Computed values

Within DFT (r2SCAN), the B impurity in a Σ13 [001](510) symmetric tilt boundary of BCC W (at interstitial sites, 1.3 atoms nm⁻² of solute) is found to have a closest B-W approach of 2.36 Å, a Q<sub>Bader</sub> of solute B of -1.18 e and a dilation normal to the GB plane relative to the clean GB of 0.04 Å.